First-principles data

isolated neutral Xe–Pt atom pair, lowest electronic state found, unrestricted calculation
functional: scalar-relativistic MP2
remark: unlike r2SCAN's
net number of unpaired spins at a separation of 0.7 Å: 2

diamond cubic silicon, N substitutional complexed with a Se substitutional, charge +1, atom: Si with 1 N at 1.83 Å and 3 Si at 2.35 to 2.43 Å, 1.8 Å from the defect
functional: r²SCAN ΔSCF
remark: such values missed their lab check; one k-point can split like atoms by about 0.3 eV; the frozen core may make Si's shifts 10 to 20% too large
Si 2p core-level shift relative to the perfect crystal: 1.17 eV
initial-state Si 2p binding-energy shift with respect to the pristine crystal: 1.07 eV
core-hole screening component of the silicon 2p XPS chemical shift vs. the defect-free crystal: 0.10 eV

single Nb atom on freestanding monolayer 1H-MoS2 with an O_S substitutional defect in the upper face, initial adsorption site, atom arriving from below
functional: r²SCAN+rVV10
Bader charge on the Nb atom: 1.12 e
Hirshfeld moment on Nb: 2.61 Bohr magnetons
net spin magnetization: 5 Bohr magnetons
shortest Nb–S distance d_min: 2.37 angstrom
shortest Nb–Mo distance d_min: 2.94 angstrom

a-InGaZnO4 (cooling rate 270 K/ps), Ga atom (bonded to 4 O; 3.93 Å from the defect) at an O vacancy (charge 0; the missing O was bonded to 2 In and 1 Zn; nearest metals Zn at 1.7 Å, In at 1.9 Å, In at 2.4 Å, Zn at 2.9 Å and Zn at 3.1 Å)
functional: LAK on r²SCAN geometries
remark: such values missed their lab check; a learned potential made the glass
⁷¹Ga quadrupolar coupling constant C_Q: 13.8 MHz

amorphous HfOF2, reaction Hf(CH3)4* → Hf vacancy + Hf(CH3)4(g) at a top Hf atom (originally bonded to 6 F), 1.39 nm² surface cell
functional: RPBE//r²SCAN+rVV10
remark: not checked against measurements; one site of one small amorphous model
E_des of the etch product: -0.62 eV

amorphous Al2O3 surface with an OH density of 7.2 nm⁻², SiH3Cl adsorbed, 1.11 nm² supercell
functional: transition-state theory on optB88-vdW//r²SCAN+rVV10
remark: not checked against measurements; includes a surface proton's move; one patch of a glass that a learned potential made; the slab has a lower form
activation energy for molecular desorption from the Arrhenius equation at 250 °C: 0.87 eV
common logarithm of k_des in s⁻¹ for the molecularly adsorbed species leaving intact at 150 °C: 6.6
common logarithm of k_des in s⁻¹ for the molecularly adsorbed species leaving intact at 250 °C: 8.6
common logarithm of k_des in s⁻¹ for the molecularly adsorbed species leaving intact at 350 °C: 9.9
common logarithm of k_des in s⁻¹ for the molecularly adsorbed species leaving intact at 450 °C: 10.9

SiH3(NiPr2) on fluorinated monoclinic HfO2(001) with F_br at 7.6 nm⁻², molecular adsorption, coverage 0.95 nm⁻²
functional: r²SCAN+rVV10
remark: one of several forms of this termination; the surface is metastable, as it has a lower form
Bader net charge on the adsorbed molecule or its fragments: 0.10 e
adsorption-induced change in vacuum level, ΔE_vac: -0.74 eV

rutile SnO2 (P42/mnm), interstitial Ru
functional: DFT-HSE06
remark: a lower state may be missing; this method missed its lab check on levels
0–0 transition energy for hole capture starting from charge state +2: 1.74 eV
E_rel (h⁺ capture at q = +2): 0.82 eV
mean energy of the phonons coupled to hole capture by a centre of charge +2: 69 meV
lower-bound Huang-Rhys factor for capture of a hole by the defect with charge +2: 11.9
crossing-point barrier for nonradiative multiphonon hole capture by the center in charge state +2: 0.26 eV
E_em (radiative h⁺ capture, initial charge +2): 0.92 eV